Simulation summary

[transition-state theory on HSE06-D3(BJ)//r2SCAN+rVV10] 2×1 reconstruction of Si(100) with one OH and one H coadsorbed on each dimer and OH at the same end of every dimer in a row, tetrakis(dimethylamido)hafnium adsorbed on a full inhibitor layer of (dimethylamino)trimethylsilane (bound by SiMe3(NMe2) + H* → SiC3H9* + C2H7N; 3.4 per nm²), 1.18 nm² cell, gas at 10 Pa (remark: not checked against measurements; with estimated vibrations): log10 θ_mol,eq (fractional, non-reactive) at 250 °C = -10.2
[optB88-vdW//r2SCAN+rVV10] 4H-SiC(0001), with one H on each top Si atom, reaction Ru(PhEt)(Et-chd) → Ru(PhEt)* + Et-chd (Ru(PhEt)(Et-chd) = (1-ethyl-1,4-cyclohexadiene)(ethylbenzene)ruthenium), 0.98 nm² cell (remark: r2SCAN+rVV10 missed its lab check on barriers; a lower path may exist; a structure isn't fully relaxed; crowded by its periodic images; on the hexagonally stacked one of this polytype's two terraces; the saddle may be that of another motion): surface reaction barrier starting from the adsorbed state = 1.73 eV, TS energy relative to separated reactants = 0.72 eV
[HSE06-D3(BJ)//r2SCAN+rVV10] a-Al₂O₃ with an OH site density of 7.2 sites/nm², reaction [C6H6N]* + WOCl4 → Cl* + [C6H6N]WOCl3 at a full inhibitor layer of aniline (bound by aniline + OH* → C6H6N* + H2O; 4.5 per nm²), less one molecule per cell,, 1.11 nm² cell (remark: not checked against measurements; from a constrained structure, not a true saddle; one patch of a glass that a learned potential made; the slab has a lower form): TS energy relative to separated reactants = 0.14 eV
[transition-state theory on optB88-vdW//r2SCAN+rVV10] a-HfO₂ with an OH site density of 6.7 sites/nm², tetraisopropoxohafnium adsorbed, 2.39 nm² cell (remark: not checked against measurements; one patch of a glass that a learned potential made): activation energy of non-dissociative desorption at 250 °C (Arrhenius) = 3.30 eV, log10(k_des/s⁻¹) for molecular desorption at 150 °C = -15.8, log10(k_des/s⁻¹) for molecular desorption at 250 °C = -8.3, log10(k_des/s⁻¹) for molecular desorption at 350 °C = -3.2, log10(k_des/s⁻¹) for molecular desorption at 450 °C = 0.5